Calculated properties

[PBEsol] PtRhCo8 (space group No. 83), +3% equibiaxial strain in (001): magnetic moment = 1.46 Bohr magnetons per atom
[PBEsol+SOC] Cs2RbCrF6 (space group No. 225): magnetic moment = 0.30 Bohr magnetons per atom
[r²SCAN] TaCo2 (space group Fd-3m): magnetic moment = 1.04 Bohr magnetons per atom
[WC] Heusler TiCo2Al (space group Fm-3m), +2% uniaxial strain along [001]: magnetic moment = 0.24 Bohr magnetons per atom; vs measured: unstrained TiCo2Al (Fm-3m): saturation moment per atom 0.177 μB (at 4.2 or 5 K)
[GAM] Fe5CoGa2 (space group No. 55), [100] axis strained uniaxially by -1.5%: magnetic moment = 1.77 Bohr magnetons per atom
[HSE06] Rh5Fe (space group No. 123): magnetic moment = 0.00 Bohr magnetons per atom
[TM] TlRuCrO6 (space group No. 162): magnetic moment = 0.15 Bohr magnetons per atom
[PBEsol] Mo4GaTe4Se4 (space group F-43m), +1.5% biaxial strain in the (001) plane (remark: doubtful: the smearing may have much effect on the result): magnetic moment = 0.06 Bohr magnetons per atom
[optB88-vdW] Ru4CoAu4 (space group No. 139), -2.4% equibiaxial strain in (100): magnetic moment = 0.32 Bohr magnetons per atom
[PBEsol] FeNiB2 (space group Imma): magnetic moment = 0.18 Bohr magnetons per atom
[r²SCAN] FeCo4Ga3 (space group No. 166), -3% biaxial strain in (0001), no Poisson relaxation: magnetic moment = 0.72 Bohr magnetons per atom
[AM05] Co2PtNi3 (space group P3m1), -3.6% biaxial strain in the (0001) plane, other dimensions held: magnetic moment = 0.89 Bohr magnetons per atom
[WC] Co2AuSn (space group No. 123): magnetic moment = 0.30 Bohr magnetons per atom
[PBEsol] Mn4Ni5 (space group No. 139) (remark: not the ground state): magnetic moment = 1.59 Bohr magnetons per atom
[r²SCAN] Ti4CoCu8Al3 (space group No. 123), at p = 8 GPa: magnetic moment = 0.31 Bohr magnetons per atom
[WC] EuCa2Sn4 (space group No. 71): magnetic moment = 1.00 Bohr magnetons per atom
[r²SCAN] Fe2Sn (space group No. 164): magnetic moment = 1.61 Bohr magnetons per atom
[HSEsol] Rb2CrCl2Br2 (space group No. 139), FM ordering: magnetic moment = 0.57 Bohr magnetons per atom
[PBEsol] Na2ScTiS4 (space group No. 10): magnetic moment = 0.09 Bohr magnetons per atom
[PBEsol+SOC] CrPd2Ag (space group No. 123), at p = 16 GPa: magnetic moment = 0.82 Bohr magnetons per atom
[r²SCAN+rVV10] MoVPt2Se8 (space group P2/m) (remark: doubtful): magnetic moment = 0.26 Bohr magnetons per atom
[HSE06] Cu2MnHfS4 (space group No. 121), +1% equibiaxial strain in (010): magnetic moment = 0.00 Bohr magnetons per atom
[LDA] Rb2MnFeC6N6 (space group No. 225): magnetic moment = 0.31 Bohr magnetons per atom
[LDA+SOC] ReCo3 (space group No. 194): magnetic moment = 0.00 Bohr magnetons per atom